Computed values

| Formula | Space group | Functional | Remark | Formation energy [eV/atom] |
|---|---|---|---|---|
| NaBeAs | P4/nmm, No. 129 | HSE06 | - | -0.5 |
| TiTaRe2Mo4 | R-3m | WC | doubtful: it includes the strain energy of another functional's geometry | -0.2 |